Calculations on Ir5NiCu4 in P3m1 with PBEsol yield a density ρ of 16.38 g/cm^3, an average nearest-neighbor distance ⟨d_NN⟩ of 2.574 Å, a cell length a of 2.656 Å, a length of lattice vector c of 21.15 Å and a mean Ir-site bond distance (CN = 12) of 2.654 Å.
With PBEsol, we obtain for Ti in Pm-3n a density ρ of 4.763 g/cm^3, an average nearest-neighbor distance ⟨d_NN⟩ of 2.631 Å, a cell length a of 5.111 Å and an average first-shell bond length around the Ti site of 2.945 Å. Measurements on Ti (α, P63/mmc) find a density of 4.506 g/cm³.